Calculated properties

crystal  system  method  remark  result
gaseous Hf(NMe2)3  name: tris(dimethylamido)hafnium  G0W0@ωB97X-D3(BJ)//ωB97X-D3(BJ)  not checked against measurements  binding energy of occupied level 7 (counted from the highest, with levels of like energy grouped) 13.7 eV; binding energy of occupied level 8 (counted from the highest, with levels of like energy grouped) 15.0 eV; binding energy of occupied level 9 (counted from the highest, with levels of like energy grouped) 15.3 eV; binding energy of occupied level 10 (counted from the highest, with levels of like energy grouped) 16.1 eV; binding energy of occupied level 11 (counted from the highest, with levels of like energy grouped) 19.8 eV; binding energy of occupied level 12 (counted from the highest, with levels of like energy grouped) 22.7 eV
gaseous BF(NH2)2  name: diaminofluoroborane  G0W0@ωB97X-D3(BJ)//ωB97X-D3(BJ)  -  binding energy of occupied level 7 (counted from the highest, with levels of like energy grouped) 17.8 eV; binding energy of occupied level 8 (counted from the highest, with levels of like energy grouped) 18.8 eV
gaseous TaCl5(NH3)  name: amminepentachlorotantalum  G0W0@ωB97X-D3(BJ)//ωB97X-D3(BJ)  not checked against measurements  binding energy of occupied level 7 (counted from the highest, with levels of like energy grouped) 13.5 eV; binding energy of occupied level 8 (counted from the highest, with levels of like energy grouped) 14.0 eV; binding energy of occupied level 9 (counted from the highest, with levels of like energy grouped) 14.3 eV; binding energy of occupied level 10 (counted from the highest, with levels of like energy grouped) 15.4 eV; binding energy of occupied level 11 (counted from the highest, with levels of like energy grouped) 18.9 eV; binding energy of occupied level 12 (counted from the highest, with levels of like energy grouped) 24.6 eV
gaseous RuCpCl(CO)2  name: dicarbonylchloro(cyclopentadienyl)ruthenium  G0W0@ωB97X-D3(BJ)//ωB97X-D3(BJ)  not checked against measurements  binding energy of occupied level 7 (counted from the highest, with levels of like energy grouped) 10.9 eV; binding energy of occupied level 8 (counted from the highest, with levels of like energy grouped) 11.5 eV; binding energy of occupied level 9 (counted from the highest, with levels of like energy grouped) 14.0 eV; binding energy of occupied level 10 (counted from the highest, with levels of like energy grouped) 14.2 eV; binding energy of occupied level 11 (counted from the highest, with levels of like energy grouped) 14.8 eV; binding energy of occupied level 12 (counted from the highest, with levels of like energy grouped) 15.9 eV
gaseous RuBr2(CO)4  name: dibromotetracarbonylruthenium  G0W0@ωB97X-D3(BJ)//ωB97X-D3(BJ)  not checked against measurements  binding energy of occupied level 7 (counted from the highest, with levels of like energy grouped) 11.7 eV; binding energy of occupied level 8 (counted from the highest, with levels of like energy grouped) 11.8 eV; binding energy of occupied level 9 (counted from the highest, with levels of like energy grouped) 15.7 eV; binding energy of occupied level 10 (counted from the highest, with levels of like energy grouped) 17.1 eV; binding energy of occupied level 11 (counted from the highest, with levels of like energy grouped) 17.5 eV; binding energy of occupied level 12 (counted from the highest, with levels of like energy grouped) 17.8 eV
gaseous Rh(MeCp)(C2H4)  name: (ethylene)(methylcyclopentadienyl)rhodium  G0W0@ωB97X-D3(BJ)//ωB97X-D3(BJ)  not checked against measurements  binding energy of occupied level 7 (counted from the highest, with levels of like energy grouped) 10.3 eV; binding energy of occupied level 8 (counted from the highest, with levels of like energy grouped) 12.3 eV; binding energy of occupied level 9 (counted from the highest, with levels of like energy grouped) 12.6 eV; binding energy of occupied level 10 (counted from the highest, with levels of like energy grouped) 13.0 eV; binding energy of occupied level 11 (counted from the highest, with levels of like energy grouped) 13.0 eV; binding energy of occupied level 12 (counted from the highest, with levels of like energy grouped) 13.5 eV
gaseous Ir(EtCp)  name: (ethylcyclopentadienyl)iridium  G0W0@ωB97X-D3(BJ)//ωB97X-D3(BJ)  not checked against measurements  binding energy of occupied level 7 (counted from the highest, with levels of like energy grouped) 8.2 eV; binding energy of occupied level 8 (counted from the highest, with levels of like energy grouped) 8.4 eV; binding energy of occupied level 9 (counted from the highest, with levels of like energy grouped) 9.6 eV; binding energy of occupied level 10 (counted from the highest, with levels of like energy grouped) 10.2 eV; binding energy of occupied level 11 (counted from the highest, with levels of like energy grouped) 10.5 eV; binding energy of occupied level 12 (counted from the highest, with levels of like energy grouped) 12.3 eV
gaseous TiCp2Me  name: bis(cyclopentadienyl)(methyl)titanium  G0W0@ωB97X-D3(BJ)//ωB97X-D3(BJ)  not checked against measurements  binding energy of occupied level 7 (counted from the highest, with levels of like energy grouped) 12.5 eV; binding energy of occupied level 8 (counted from the highest, with levels of like energy grouped) 13.0 eV; binding energy of occupied level 9 (counted from the highest, with levels of like energy grouped) 13.1 eV; binding energy of occupied level 10 (counted from the highest, with levels of like energy grouped) 13.7 eV; binding energy of occupied level 11 (counted from the highest, with levels of like energy grouped) 13.8 eV; binding energy of occupied level 12 (counted from the highest, with levels of like energy grouped) 17.5 eV